At the HSE06 level, the Ta_Zr-C_O complex in monoclinic zirconium oxide (P2_1/c) (charge 0, spin 1/2, on the O site with 4 Zr at a mean 2.21 Å, about C1 symmetry, nucleus: Zr with 6 O at 2.04 to 2.31 Å and 1 C at 2.25 Å, 2.25 Å from the atom with the most spin) (remark: hardly checked against measurements for such a metal; this charge is never the stable one; the isotropic part lacks core polarization) shows a ⁹¹Zr anisotropic hyperfine coupling constant b (A∥ = a + 2b) of -6.06 MHz.